{"compound": "gaseous Se(NHMe)2", "system": "name: bis(methylamido)selenium", "method": "binary-encounter-Bethe (BEB) theory on Hartree-Fock orbitals with an ωB97M-V threshold", "remark": "not checked against measurements", "maximum of the total ionization cross section σ_ion(E) for electron collisions [Å²]": 14.1, "peak position of the electron-impact ionization cross section [eV]": 72}
{"compound": "amorphous Ta2O5 with 4.7 OH/nm²", "system": "reaction O-[C5H13O2Si]* + Ru(EtCp)2 → O-Ru(EtCp)* + [C5H13O2Si]EtCp (Ru(EtCp)2 = bis(ethylcyclopentadienyl)ruthenium) at a full inhibitor layer of trimethoxy(propyl)silane (bound by Si(nPr)(OMe)3 + H* → SiC5H13O2* + CH4O; 1.6 per nm²), less one molecule per cell,, 1.27 nm² slab cell, gas phase at 10 Pa", "method": "transition-state theory on optB88-vdW//r²SCAN+rVV10", "remark": "not checked against measurements; from a constrained structure, not a true saddle; one patch of a glass that a learned potential made; the final products' energy is unknown; the slab has a lower form; with estimated vibrations", "lg(r_net / s⁻¹) per site, competing pathways excluded, T = 150 °C": -51.4, "lg(r_net / s⁻¹) per site, competing pathways excluded, T = 250 °C": -41.4, "lg(r_net / s⁻¹) per site, competing pathways excluded, T = 350 °C": -35.1}